formula, case, method, calculated E_gap [eV]
Au6Ag5In, "(001) film, about 12 Å thick ({110} on the underlying tetragonal axes), with Hg for the outermost Au", HSE, 0.00